{"formula": "InGaZnO4 in a low-density amorphous state at 5.53 g/cm³", "case": "Ga atom (bonded to 4 O at 1.83 to 1.93 Å), defect-free, quenched sample 4", "xc": "LAK on r²SCAN geometries", "remark": "such values missed their lab check; a learned potential made the glass", "quadrupole coupling C_Q of ⁷¹Ga [MHz]": 20.5}